Computed values

## reaction in water of the H₂F₃⁻ anion with the silicon nitride model compound Si(NH₂)F₂-N(SiH₃)₂ to break the Si–N bond, 3 added explicit waters, c(etchant) = 1 mol/L, along the associative path
ωB97M-V/SMD//B3LYP-D4 results
remark: this method missed its lab check; the change with temperature is unreliable; ωB97M-V's Si-N barriers are far below those from measured etch rates
maximum Gibbs energy rise from the reactants or any minimum to a later transition state at 80 °C: 46.1 kJ/mol
log₁₀(k_TST/s⁻¹) per bond (80 °C, [etchant] = 1 M): 6.0

## silicon cluster Si(SiH₃)F₂-H: Si-H cleavage by aqueous HF₂⁻ with NH₄⁺, 3 extra explicit H2O, [preassociated etchant] = 1 M, associative mechanism
ωB97M-V/SMD//B3LYP-D4 results
remark: this method missed its lab check; the change with temperature is unreliable
maximum Gibbs energy rise from the reactants or any minimum to a later transition state at 80 °C: 42.8 kJ/mol
log10 of the reaction rate per bond in 1/s from the Eyring equation at 80 °C with the preassociated etchant complex at 1 M: 6.5